First-principles data

Formula & Space group & Method & Mean C Bader volume [Å^3] & Mean H Bader volume [Å^3] & Mean O Bader volume [Å^3] & Mean N Bader volume [Å^3] \\
\hline
C₁₁H₂₀N₂O & P2₁ & r²SCAN+rVV10 & 7.6 & 6.6 & 16.6 & 11.0 \\